First-principles data

r2SCAN predicts that Pd<sub>5</sub>CuAg<sub>4</sub> (space group No. 123) has an imaginary dielectric function ε<sub>2</sub> (interband only) at 0.5 eV of 11, an imaginary dielectric function ε<sub>2</sub> (interband only) at 0.75 eV of 14, an imaginary dielectric function ε<sub>2</sub> (interband only) at 1 eV of 19, an imaginary dielectric function ε<sub>2</sub> (interband only) at 1.25 eV of 18, an imaginary dielectric function ε<sub>2</sub> (interband only) at 1.5 eV of 17 and an imaginary dielectric function ε<sub>2</sub> (interband only) at 2 eV of 14.